{"compound": "Ga–O scission reaction between HF and a water-solvated gallium silicate cluster (Ga(OH)2(H2O)-OSi(OH)3)", "system": "3 additional explicit H₂O, etchant at 1 mol L⁻¹, path starting with binding of the new group at the metal center", "method": "ωB97M-V/SMD//B3LYP-D4", "remark": "this method missed its lab check; includes the metal's uptake of water; the metal may hold too few waters; forms with a further bridge, which can be much lower, were left out", "electronic energy of the reactant complex relative to the isolated reactants [kJ/mol]": -80.2, "electronic energy of the Ga–F bond-forming first transition state with respect to the separated reactants [kJ/mol]": -61.5, "relative electronic energy of IM1 with the bond uncleaved and a new non-water group on the metal center (separated reactants as zero) [kJ/mol]": -102.4, "second-step (H transfer) transition-state electronic energy relative to the reactants at infinite separation [kJ/mol]": -68.5, "relative electronic energy of intermediate 2 with the bond uncleaved and a new ligand other than water at the metal center (separated reactants = 0) [kJ/mol]": -78.7, "relative electronic energy of TS3 (Ga-O scission, separated reactants set to zero) [kJ/mol]": -70.1}
{"compound": "rupture of the Si–N bond of Si(NHSiH3)F2-NHSiH3 (a molecular model of silicon nitride) by the OH⁻ anion together with the N(CH3)4⁺ cation in water", "system": "reactants plus 3 explicit H2O, preformed etchant complex conc. 1 M, associative mechanism", "method": "ωB97M-V/SMD//B3LYP-D4", "remark": "this method missed its lab check", "electronic energy of the reactant complex relative to the isolated reactants [kJ/mol]": -41.8, "electronic energy of the first intermediate (adduct) relative to the separated reactants [kJ/mol]": -140.1, "second-step (H transfer) transition-state electronic energy relative to the reactants at infinite separation [kJ/mol]": -75.3, "electronic energy of the second intermediate (adduct) relative to the isolated reactants [kJ/mol]": -80.2, "electronic energy of TS3 (Si–N bond cleavage and H transfer) relative to separated reactants [kJ/mol]": -70.6, "electronic energy change from the isolated reactants to the product complex [kJ/mol]": -160.0}
{"compound": "aqueous oxidation of the Ge-Ge bond of GeH3-GeH3 (a cluster model of germanium) by H2O2 with HCl", "system": "3 additional explicit water molecules, 1 M preassociated etchant, single-step oxidation", "method": "ωB97M-V/SMD//B3LYP-D4", "remark": "this method missed its lab check", "electronic energy of the reactant complex relative to the isolated reactants [kJ/mol]": -17.8, "electronic energy change from the isolated reactants to the product complex [kJ/mol]": -390.3}
{"compound": "the aqueous cleavage of the Si-Si bond of SiF3-Si(SiH3)2GeH3 (a cluster model of SiGe) by HF2⁻", "system": "3 further explicit waters, etchant at 1 mol/L, associative path", "method": "ωB97M-V/SMD//B3LYP-D4", "remark": "this method missed its lab check", "electronic energy of the reactant complex relative to the isolated reactants [kJ/mol]": -41.5, "electronic energy of the first intermediate (adduct) relative to the separated reactants [kJ/mol]": -82.0, "TS2 electronic energy relative to the reactant asymptote, Si-F formation with H transfer [kJ/mol]": -66.6, "electronic energy of the second intermediate (adduct) relative to the isolated reactants [kJ/mol]": -97.5, "electronic energy of the third transition state relative to the separated reactants (Si-Si breaks) [kJ/mol]": -63.8, "electronic energy of the third intermediate relative to the separated reactants, with the bond broken and a new group on the center [kJ/mol]": -73.7}
{"compound": "the aqueous oxidation of the Si-Ge bond of Si(OH)3-Ge(GeH3)3 (a cluster model of SiGe) by peracetic acid", "system": "3 further explicit waters, etchant at 1 mol/L, multistep oxidation", "method": "ωB97M-V/SMD//B3LYP-D4", "remark": "this method missed its lab check", "electronic energy of the reactant complex relative to the isolated reactants [kJ/mol]": -52.1, "electronic energy of TS1 (Si–O bond formation and H transfer) relative to the separated reactants [kJ/mol]": 0.4, "electronic energy of the first intermediate (adduct) relative to the separated reactants [kJ/mol]": -9.6, "second-step (H transfer) transition-state electronic energy relative to the reactants at infinite separation [kJ/mol]": -4.2, "electronic energy of the second intermediate (adduct) relative to the isolated reactants [kJ/mol]": -31.0, "electronic energy of the third transition state relative to the separated reactants (Ge-O forms, Si-Ge breaks, O-O breaks and H transfer) [kJ/mol]": 2.3}
{"compound": "reaction Si(C(CH3)3)(OH)2-OSiH3 + H3PO4 in water that cleaves the Si-O bond (cluster model of low-k film or silane monolayer)", "system": "explicit solvation by 3 further H2O, 1 mol dm⁻³ etchant, by an associative mechanism", "method": "ωB97M-V/SMD//B3LYP-D4", "remark": "this method missed its lab check", "electronic energy of the reactant complex relative to the isolated reactants [kJ/mol]": -49.1, "electronic energy of TS1 (Si–O bond formation and H transfer) relative to the separated reactants [kJ/mol]": 13.7, "electronic energy of the first intermediate (adduct) relative to the separated reactants [kJ/mol]": -9.2, "second-step (H transfer) transition-state electronic energy relative to the reactants at infinite separation [kJ/mol]": 22.4, "electronic energy of the second intermediate (adduct) relative to the isolated reactants [kJ/mol]": 22.0, "relative electronic energy of TS3 (H transfer, separated reactants set to zero) [kJ/mol]": 24.8}
{"compound": "aqueous wet-etch step in which water breaks the Si-F bond of the post-halogen-etch silicon model cluster Si(SiH3)3-F", "system": "model with 4 extra explicit waters, reacting associatively in pure water", "method": "ωB97M-V/SMD//B3LYP-D4", "remark": "this method missed its lab check", "electronic energy of the reactant complex relative to the isolated reactants [kJ/mol]": -36.6, "electronic energy of the first intermediate (adduct) relative to the separated reactants [kJ/mol]": -20.1, "second-step (H transfer) transition-state electronic energy relative to the reactants at infinite separation [kJ/mol]": 15.3, "electronic energy of the second intermediate (adduct) relative to the isolated reactants [kJ/mol]": 12.5, "electronic energy of the third transition state relative to the separated reactants, Si-F breaks and 3 H transfers [kJ/mol]": 15.5, "electronic energy change from the isolated reactants to the product complex [kJ/mol]": -18.2}
{"compound": "reaction of Si(OH)3-OH with the HF2⁻ ion in water that breaks the Si-O bond", "system": "explicit solvation by 6 further H2O, 1 mol dm⁻³ etchant, by an associative mechanism", "method": "ωB97M-V/SMD//B3LYP-D4", "remark": "this method missed its lab check", "electronic energy of the reactant complex relative to the isolated reactants [kJ/mol]": -41.6, "electronic energy of the Si–F bond-forming first transition state with respect to the separated reactants [kJ/mol]": -15.4, "electronic energy of the first intermediate (adduct) relative to the separated reactants [kJ/mol]": -29.3, "second-step (H transfer) transition-state electronic energy relative to the reactants at infinite separation [kJ/mol]": -27.0, "electronic energy of the second intermediate (adduct) relative to the isolated reactants [kJ/mol]": -53.8, "relative electronic energy of TS3 (Si-O scission, separated reactants set to zero) [kJ/mol]": -43.5}
{"compound": "HF2⁻-induced rupture of the Si–Si bond in the model silicon cluster SiH3-SiH3 in water", "system": "no additional explicit waters, 1 M etchant, associative pathway", "method": "ωB97M-V/SMD//B3LYP-D4", "remark": "this method missed its lab check; with so few waters the separated reactants lie too high, so the etchant seems too reactive", "electronic energy of the reactant complex relative to the isolated reactants [kJ/mol]": -9.5, "electronic energy of the Si–F bond-forming first transition state with respect to the separated reactants [kJ/mol]": 28.8, "Eel(adduct intermediate) − Eel(separated reactants) [kJ/mol]": 12.5, "electronic energy of the second transition state relative to the separated reactants, Si-Si breaks and H transfer [kJ/mol]": 35.9, "electronic energy change from the isolated reactants to the product complex [kJ/mol]": -131.9}
{"compound": "aqueous oxidation of the Ge-Ge bond of GeH3-GeH3 (a cluster model of germanium) by H2O2 with F⁻", "system": "3 additional explicit water molecules, 1 M preassociated etchant, single-step oxidation", "method": "ωB97M-V/SMD//B3LYP-D4", "remark": "this method missed its lab check", "electronic energy of the reactant complex relative to the isolated reactants [kJ/mol]": -20.5, "electronic energy of the transition state relative to the separated reactants (2 Ge-O bonds form, Ge-Ge breaks, O-O breaks and H transfer) [kJ/mol]": 120.3, "electronic energy change from the isolated reactants to the product complex [kJ/mol]": -374.3}
{"compound": "the aqueous cleavage of the Sc-O bond of ScCl2(H2O)-OSc(OH)2(H2O) (a cluster model of Sc2O3) by OH⁻", "system": "3 further explicit waters, etchant at 1 mol/L, hydrolysis", "method": "ωB97M-V/SMD//B3LYP-D4", "remark": "this method missed its lab check; includes the metal's uptake of water; the metal may hold too few waters; forms with a further bridge, which can be much lower, were left out", "electronic energy of the reactant complex relative to the isolated reactants [kJ/mol]": -218.9, "ΔE‡ for Sc–O cleavage relative to separated reactants [kJ/mol]": -168.1, "electronic energy change from the isolated reactants to the product complex [kJ/mol]": -182.7}
{"compound": "H2F3⁻-mediated Si–N bond scission in the SiCN model cluster Si(CH3)(NH2)2-NHSiH3 in water", "system": "explicit solvation by 3 further H2O, 1 mol dm⁻³ etchant, by an associative mechanism", "method": "ωB97M-V/SMD//B3LYP-D4", "remark": "this method missed its lab check", "electronic energy of the reactant complex relative to the isolated reactants [kJ/mol]": -84.4, "electronic energy of the Si–F bond-forming first transition state with respect to the separated reactants [kJ/mol]": -66.6, "electronic energy of the first intermediate (adduct) relative to the separated reactants [kJ/mol]": -118.9, "relative electronic energy of TS2 (2 H transfers, separated reactants as zero) [kJ/mol]": -100.4, "electronic energy of the second intermediate (adduct) relative to the isolated reactants [kJ/mol]": -140.2, "electronic energy of TS3 (Si–F bond formation) relative to separated reactants [kJ/mol]": -106.6}